Computed values

When solute Ti atoms in iridium(IV) oxide (space group P4₂/mnm, No. 136) (chemical-potential range limited by precipitation of the pure elements or by vacancies forming spontaneously, without other compounds as competing phases) is calculated with PBEsol on r2SCAN geometries (remark: the same calculation in r2SCAN missed its lab check; this route is in doubt), the equilibrium activation energy Q for diffusion via Ir vacancies in the Ir-rich limit, measured from its lowest-energy site is 7.57 eV and the Q (V_Ir mechanism, equilibrium, O-rich, from the most stable site) is 4.92 eV.

We ran ωB97M-V/C-PCM//B3LYP-D4 on the aqueous oxidation of the Si-Si bond of SiH(SiH3)(OH)-SiH3 (a cluster model of silicon) by H2O2 with NH3 (3 further explicit waters, etchant at 1 mol/L, its parts already together, multistep oxidation) (remark: this method missed its lab check; the change with temperature is unreliable) and found that its log10 of the pseudo-first-order Eyring rate constant per bond in s⁻¹ at 80 °C and 1 mol/L preassociated etchant is 3.7.

We ran ωB97M-V//r2SCAN+rVV10 on CO adsorbed on bare monoclinic ZrO2(001) (coverage 0.93 per nm², intact) (remark: the surface is metastable, as it has a lower form; a bond of the surface opens) and found that its adsorption energy, defined as E(adsorbate/surface) − E(surface) − E(free adsorbate) is -1.14 eV.

We ran r2SCAN on HSE06 geometries on a Li–S defect pair (Li_{Ga}–S_{N}) in α-gallium mononitride (charge 0, spin 1/2, about Cs symmetry, nucleus: S with 3 Ga at 2.23 to 2.25 Å and 1 Li at 2.25 Å, part of the defect, 3.19 Å from the atom with the most spin) and found that its quadrupole coupling constant (QCC) eQV_zz/h for sulfur-33 is 8.18 MHz and its Voronoi spin population of the atom is 0.032 electrons.

We ran HSE06 on a Sn atom occupying a Zn lattice site (Sn_{Zn}) in zinc-blende ZnSe (space group F4̄3m, No. 216) (M_tot = 1 μ_B at q = +1, M_tot = 0 μ_B at q = 0) (remark: such values missed their lab check) and found that its PL FWHM (0 K, electron capture, initial charge +1) is 0.22 eV and its luminescence band width at 0 K for capture of a hole by the defect with charge 0 is 0.20 eV.

When polar orthorhombic ZrO₂ (space group Pca2_1) with 6.25% of the cations replaced by Ca and 12.5% by Ta (fully relaxed Zr₂₆Ta₄Ca₂O₆₄ supercell, one special quasi-random structure) is calculated with LDA, the εr^S (static, mean) is 25.9, the static dielectric constant for E ∥ a (long axis), clamped cell is 22.0, the clamped static relative permittivity along b is 29.4 and the static relative permittivity εr along the polar c-axis at constant strain is 26.3.

When a freestanding [110]-oriented nanowire, 0.95 nm in diameter, of Al₂Sc (space group Fd3̄m, No. 227) (wire stoichiometry Al₁₄Sc₇, 21 atoms in the 1D unit cell) is calculated with r2SCAN (remark: magnetic here, unlike the bulk, perhaps spuriously; another spin state competes), the maximum atomic magnetic moment is 0.50 μ_B, the minimum atomic magnetic moment m_min (negative when opposite to the largest moment) is -0.01 μ_B and the summed site magnetic moments Σm_i per 21-atom cell is 3.04 μ_B.

When a surface O atom (bonded to Ir, and to Al of the adsorbate; 0.9 Å above the adsorbate-free surface's top heavy atom) beside reacted AlH3(NMe3) (split into C3H11AlN (on Ir and O) and H (on Ir)) on Ir(111) slab with a p(2×2) array of O adatoms in threefold fcc positions (¼ monolayer) (coverage = 0.98/nm2) is calculated with r2SCAN+rVV10 (remark: other products may be lower), the O–Ir bond length is 2.05 Å and the bond length between surface O and adsorbate Al is 1.71 Å.